Computed values

With ωB97X-D3(BJ), we obtain for the transition state of the gas-phase oxidative addition Rh(Me-amd)(CO) + CH3CH2I → Rh(Me-amd)(C2H5)I(CO) (singlet path; Me-amd: N,N'-dimethylacetamidinate) a r(C–I) for the bond being broken of 2.37 Å, a bond order (Mayer) of the C–I bond undergoing cleavage of 0.69, a d(Rh–C) of the forming bond of 2.47 Å, a Mayer bond order of the forming Rh-C bond of 0.31, a d(Rh–I) of the forming bond of 2.59 Å and a Mayer bond order of the forming Rh-I bond of 0.66.
With ωB97X-D3(BJ), we obtain for the CuI···CH3CH2I precursor complex on the gas-phase oxidative-addition pathway to Cu(C2H5)I2 (singlet) a C–I distance (bond broken in the reaction) of 2.14 Å, a C-I MBO (bond broken on reaction) of 0.99, a distance between the Cu and C atoms that become bonded in the reaction of 3.39 Å, a Cu-C Mayer bond order (bond formed by the reaction) of 0.00, a distance between the Cu and I atoms that become bonded in the reaction of 2.47 Å and a Cu-I Mayer bond order (bond formed by the reaction) of 0.62.
With ωB97X-D3(BJ), we obtain for the transition state of the gas-phase oxidative addition MoHCp(CO)2 + CH3CH2I → MoH(C2H5)CpI(CO)2 (singlet path) a r(C–I) for the bond being broken of 2.63 Å, a bond order (Mayer) of the C–I bond undergoing cleavage of 0.51, a d(Mo–C) of the forming bond of 3.00 Å, a Mayer bond order of the forming Mo-C bond of 0.34, a d(Mo–I) of the forming bond of 2.79 Å and a Mayer bond order of the forming Mo-I bond of 0.70.